{"formula": "gas-phase reaction Si(CH3)3(N(CH3)2) + cyclo[OSiH2OSiH2] → Si(CH3)3(OSiH2OSiH2N(CH3)2)", "case": "second reactant: a molecular model of a siloxane ring of two Si; surface modeled: silica", "xc": "ωB97X-D3(BJ)", "Hirshfeld charge on the less positive Si at the reaction site in the product [e]": 0.43, "Hirshfeld charge on the more positive Si at the reaction site in the product [e]": 0.45}